Computed values

| crystal | space group | method | ΔE_f [eV per atom] |
|---|---|---|---|
| W3Pt | Pm-3n | r2SCAN | 0.04 |